Computed values

[PBEsol+D3(BJ)] rhombohedral SiC (silicon carbide) (space group No. 160), Ga substitutional on Si, under -1% of biaxial strain in the (111) plane, 1 in 16 (remark: doubtful: it includes the strain energy of another functional's geometry): substitution energy E_sub = 2.74 eV
[rVV10] monoclinic ordered W0.5Mo0.5Te2 (space group No. 11), Ta substitutional on W, 1 in 4: substitution energy E_sub = -0.84 eV
[DFT-LDA] Ge2SbGaTe4Se (space group P3m1), Bi substituting for Sb, 1 in 4 (remark: doubtful: it includes the strain energy of another functional's geometry): substitution energy E_sub = -0.10 eV
[GGA-PBE] rhombohedral ZnMgSiGeO6 (space group No. 146), Ga substitutional on Mg, 1 in 4: substitution energy E_sub = 4.50 eV
[GGA-PBEsol] cubic BAs (space group F-43m), S substituting for As, 1 in 16 (remark: doubtful): substitution energy E_sub = 1.16 eV
[r²SCAN] infinite-layer CuCaO2, In substitutional on Cu, 1 in 8: substitution energy E_sub = -0.38 eV
[GGA-PBEsol] hexagonal Cr3Ge2 (space group No. 187), Ga substitutional on Ge (3-fold site), 1 in 12: substitution energy E_sub = 0.17 eV
[BLYP] famatinite Cu3SbS4 (space group No. 121), Si substitutional on Sb, 1 in 4 (remark: doubtful: it includes the strain energy of another functional's geometry): substitution energy E_sub = -1.56 eV
[GGA-PBEsol] stannite-type copper manganese tin sulfide, Cd substitutional on Cu, 1 in 8: substitution energy E_sub = 0.00 eV
[MACE-MPA-0 (machine-learned potential)] tetragonal ordered Cs0.5Rb0.5Cl (space group No. 123), Se substitutional on Cl, 1 in 16: substitution energy E_sub = 2.91 eV
[r²SCAN] rhombohedral NbTa2N3 (space group No. 155), vanadium substitutional on Ta, 1 in 8: substitution energy E_sub = 0.27 eV
[GGA-PBE] rhombohedral ordered Sn0.25Si0.75 (space group No. 146), Ga substitutional on Sn (site 3 of 3), 1 in 6: substitution energy E_sub = 0.01 eV
[PET-OMat-S (machine-learned potential)] monoclinic LiPSe2 (space group No. 9), I substitutional on Se (2-fold site), under +2.4% of biaxial strain in the (100) plane (on the ordered crystal's own axes), 1 in 16: substitution energy E_sub = 0.61 eV
[PET-MAD-S 1.6 (machine-learned potential)] LaNi4Al (space group P-6m2), Cd substituting for Al, 1 in 6: substitution energy E_sub = 1.41 eV
[GGA-PBE] orthorhombic ordered Ge0.5Si0.5O2 (space group No. 65), Al substitutional on Si, 1 in 4: substitution energy E_sub = 0.66 eV
[PET-OMAD-S (machine-learned potential)] orthorhombic SnHf2GeO8 (space group No. 71), Ta substitutional on Hf, 1 in 6: substitution energy E_sub = 1.74 eV